| Formula | System | Functional | Remark | Result |
|---|---|---|---|---|
| transition state of the gas-phase protolysis Ru(C2H5)Cp(CO)2 + HCOOH → Ru(C2H5)(HCOO)(CO)2 + CpH | singlet pathway | ωB97X-V | - | Ru···C separation in the bond undergoing cleavage 2.41 Å; Mayer bond order for the Ru-C bond being cleaved 0.72; H···O separation in the bond undergoing cleavage 1.26 Å; Mayer bond order for the H-O bond being cleaved 0.42; length of the forming Ru–O bond 2.16 Å; Mayer bond order of the forming Ru-O bond 0.37 |
| gaseous RuMe2 | name: dimethylruthenium | ωB97X-D3(BJ) | - | centre-to-ligand Ru–C distance 2.006 Å; bond angle ∠(C–Ru–C) 108 degrees |
| transition state of the gas-phase reaction Ru(EtCp)(dmpd) + Si(OH)4 → Ru(OSi(OH)3)(dmpd) + EtCpH | singlet path; second reactant: a molecular model of a silanol, in a model with no Si-H; surface modeled: silica; EtCpH: 1-ethylcyclopentadiene, dmpd: 2,4-dimethylpentadienyl | ωB97X-D3(BJ) | - | Ru···C separation in the bond undergoing cleavage 2.27 Å; Mayer bond order for the Ru-C bond being cleaved 1.16; H···O separation in the bond undergoing cleavage 1.25 Å; Mayer bond order for the H-O bond being cleaved 0.35; length of the forming Ru–O bond 2.06 Å; Mayer bond order of the forming Ru-O bond 0.34 |
| an intermediate of the gas-phase ligand exchange Ru(EtCp)2 + AlCl3 → Ru(EtCp)Cl + Al(EtCp)Cl2 | singlet, with both the old and the new bonds | ωB97X-D3(BJ) | - | length of the Ru–C bond that is cleaved in the reaction 2.13 Å; Ru–C Mayer BO (bond cleaved in the reaction) 1.81; length of the Al–Cl bond that is cleaved in the reaction 2.21 Å; Al–Cl Mayer BO (bond cleaved in the reaction) 0.74; Ru–Cl separation for the bond created by the reaction 2.50 Å; Mayer bond order (MBO) of the Ru–Cl bond created during the reaction 0.45 |
| product complex of the gas-phase silylation Ru(EtCp)2 + SiH4 → Ru(EtCp)(SiH3) + EtCpH | singlet; EtCpH: 1-ethylcyclopentadiene | ωB97X-D3(BJ) | - | length of the Ru–C bond that is cleaved in the reaction 2.11 Å; Ru–C Mayer BO (bond cleaved in the reaction) 2.31; length of the H–Si bond that is cleaved in the reaction 2.49 Å; H–Si Mayer BO (bond cleaved in the reaction) 0.00; Ru–Si separation for the bond created by the reaction 2.38 Å; Mayer bond order (MBO) of the Ru–Si bond created during the reaction 0.81 |
| gas-phase ligand exchange Ru(C2H5)Cp(CO)2 + AlH(CH3)2 → RuHCp(CO)2 + Al(C2H5)(CH3)2 | - | ωB97X-D3(BJ) | - | R_Ru–C (reacting bond in reactant 1) 2.13 Å; Ru-C Mayer BO (reacting bond, reactant 1) 0.91; net charge on the Ru atom in reactant 1 by Hirshfeld partitioning 0.33 e; reacting Al-H bond distance in reactant 2 1.59 Å; second-reactant Mayer bond order for the Al–H bond that undergoes reaction 0.94; aluminum partial charge in reactant 2 (Hirshfeld scheme) 0.55 e |
| gas-phase protolysis Ru(C2H5)Cp(CO)2 + HCl → RuCpCl(CO)2 + C2H6 | - | ωB97X-D3(BJ) | - | R_Ru–C (reacting bond in reactant 1) 2.13 Å; Ru-C Mayer BO (reacting bond, reactant 1) 0.91; net charge on the Ru atom in reactant 1 by Hirshfeld partitioning 0.33 e; reacting H-Cl bond distance in reactant 2 1.28 Å; second-reactant Mayer bond order for the H–Cl bond that undergoes reaction 0.99 |
| gaseous RuCp2 | - | PBE0-D3(BJ) | - | Ru-C bond length (central atom to ligand) 2.170 Å; partial charge on the central Ru from IAO population analysis 0.59 e; q(Ru) of the central atom from Bader analysis 0.62 e |
| gaseous RuMeCl⁺ | quartet, cation of: chloro(methyl)ruthenium | ωB97X-D3(BJ) | - | R_Ru–C 1.990 Å; R_Ru–Cl 2.121 Å; C–Ru–Cl angle 102 degrees |
| gas-phase silylation Ru(EtCp)(dmpd) + SiH4 → Ru(EtCp)(SiH3) + Hdmpd | Hdmpd: 2,4-dimethyl-1,3-pentadiene, dmpd: 2,4-dimethylpentadienyl | ωB97X-D3(BJ) | - | R_Ru–C (reacting bond in reactant 1) 2.13 Å; Ru-C Mayer BO (reacting bond, reactant 1) 2.96; net charge on the Ru atom in reactant 1 by Hirshfeld partitioning 0.34 e; reacting H-Si bond distance in reactant 2 1.48 Å; second-reactant Mayer bond order for the H–Si bond that undergoes reaction 0.96 |
| the gas-phase protolysis Ru(C2H5)Cp(CO)2 + CH3OH → Ru(CH3O)Cp(CO)2 + C2H6 | - | ωB97X-D3(BJ) | - | R_Ru–C (reacting bond in reactant 1) 2.13 Å; Ru-C Mayer BO (reacting bond, reactant 1) 0.91; net charge on the Ru atom in reactant 1 by Hirshfeld partitioning 0.33 e; reacting H-O bond distance in reactant 2 0.96 Å; second-reactant Mayer bond order for the H–O bond that undergoes reaction 0.98 |
| transition state of the gas-phase reaction RuCp2 + Si(OH)(NH2)3 → Ru(OSi(NH2)3)Cp + CpH | singlet path; second reactant: a molecular model of a silanol on nitride; surface modeled: silicon nitride | ωB97X-D3(BJ) | another of the model's groups binds in the highest saddle, which may lie too low | Ru···C separation in the bond undergoing cleavage 2.39 Å; Mayer bond order for the Ru-C bond being cleaved 0.85; H···O separation in the bond undergoing cleavage 1.24 Å; Mayer bond order for the H-O bond being cleaved 0.38; length of the forming Ru–O bond 2.18 Å; Mayer bond order of the forming Ru-O bond 0.37 |
| gas-phase reaction Ru(C2H5)Cp(CO)2 + SiF(OSiH3)3 → RuCpF(CO)2 + Si(OSiH3)3(CH2CH3) | second reactant: a molecular model of a fluoride; surface modeled: silica | ωB97X-D3(BJ) | - | R_Ru–C (reacting bond in reactant 1) 2.13 Å; Ru-C Mayer BO (reacting bond, reactant 1) 0.91; net charge on the Ru atom in reactant 1 by Hirshfeld partitioning 0.33 e; reacting Si-F bond distance in reactant 2 1.58 Å; second-reactant Mayer bond order for the Si–F bond that undergoes reaction 1.22; second reactant's Hirshfeld charge on the reaction-site silicon atom 0.63 e |
| intermediate of the gas-phase reaction Ru(C2H5)Cp(CO)2 + SiCl(OSiH3)3 → RuCpCl(CO)2 + Si(OSiH3)3(CH2CH3) | singlet, whose only reacting bonds are the old Ru-C and the new Si-C; second reactant: a molecular model of a chloride; surface modeled: silica | ωB97X-D3(BJ) | - | length of the Ru–C bond that is cleaved in the reaction 2.49 Å; Ru–C Mayer BO (bond cleaved in the reaction) 0.38; length of the Si–Cl bond that is cleaved in the reaction 3.21 Å; Si–Cl Mayer BO (bond cleaved in the reaction) 0.14; Ru–Cl separation for the bond created by the reaction 3.50 Å; Mayer bond order (MBO) of the Ru–Cl bond created during the reaction 0.06 |
| the transition state of the gas-phase protolysis Ru(EtCp)(dmpd) + N2H4 → Ru(NH2NH)(EtCp) + Hdmpd | singlet path; Hdmpd: 2,4-dimethyl-1,3-pentadiene, dmpd: 2,4-dimethylpentadienyl | ωB97X-D3(BJ) | - | Ru···C separation in the bond undergoing cleavage 2.12 Å; Mayer bond order for the Ru-C bond being cleaved 1.99; H···N separation in the bond undergoing cleavage 1.41 Å; Mayer bond order for the H-N bond being cleaved 0.30; length of the forming Ru–N bond 2.07 Å; Mayer bond order of the forming Ru-N bond 0.66 |
| transition state of the gas-phase ligand exchange RuCp2 + AlH3 → RuHCp + AlH2Cp | elementary reaction 1 of 2 in the spin-singlet route | ωB97X-D3(BJ) | - | length of the Ru–C bond that is cleaved in the reaction 2.16 Å; Ru–C Mayer BO (bond cleaved in the reaction) 1.65; length of the Al–H bond that is cleaved in the reaction 1.61 Å; Al–H Mayer BO (bond cleaved in the reaction) 0.76; Ru–H separation for the bond created by the reaction 2.21 Å; Mayer bond order (MBO) of the Ru–H bond created during the reaction 0.18 |